DFT-PBEsol gives Co diffusion along the Σ5 (210)[001] symmetric tilt grain boundary in bcc Nb (remark: the same calculation in r2SCAN missed its lab check; may depend on the cell's width) a migration energy of the Co interstitial or interstitialcy along [1-20] of 2.53 eV.